rVV10 run on rhombohedral La₂SnCl₂ (lanthanum tin chloride) (R-3m) finished: volume per atom = 32.7 Å3/atom
HSE06 run on cubic Be3 Mg1 Po4 (P-43m) finished: volume per atom = 27.7 Å3/atom
r2SCAN run on In2Ga3NSb4 (R3m) finished: volume per atom = 27.9 Å3/atom
PET-MAD-S 1.6 (machine-learned potential) run on orthorhombic Pb4 S1 Se4 Sr1 (Immm), -2% (100) biaxial strain finished: volume per atom = 28.5 Å3/atom
r2SCAN run on tetragonal Au-In-Sn compound Au₂In₄Sn (I4mm) finished: volume per atom = 23.3 Å3/atom
PET-MAD-S 1.6 (machine-learned potential) run on tetragonal RbAgBr₃ (rubidium silver bromide) (I4/m) finished: volume per atom = 31.1 Å3/atom
HSE06 run on tetragonal V-Al compound V₂Al (I4/mmm) finished: volume per atom = 13.9 Å3/atom
r2SCAN run on Hg3Zn2Se5 (Cm), +3% uniaxial strain along [100] finished: volume per atom = 26.9 Å3/atom